Computed values

crystal & case & functional & remark & result \\
\hline
gaseous tris(ethylcyclopentadienyl)yttrium (Y(EtCp)3) & Y atom (bonded to 15 C), isolated molecular species & HSE06 ΔSCF on r2SCAN+rVV10 geometries & its lab check passed, but lacked some of these elements; less sure for a transition metal in a compound & core-level Y 3d5/2 binding-energy shift (relative to Y bonded to 15 C in gaseous YCp3) -0.35 eV \\
bixbyite Y2O3 exposing an adsorbate-free (111) plane & surface Y atom (bonded to 5 O, and to O of the adsorbate; 1.0 Å below the adsorbate-free surface's top heavy atom; one of 3 alike) beside reacted acetic acid (split into C2H3O2 (on Y) and H (on O)), 0.52 nm⁻² coverage & PBEsol ΔSCF on r2SCAN+rVV10 geometries & its lab check passed, but had no case like this; other products may be lower; less sure for a transition metal in a compound & ΔBE(Y 3d5/2) vs. the substrate peak 0.27 eV \\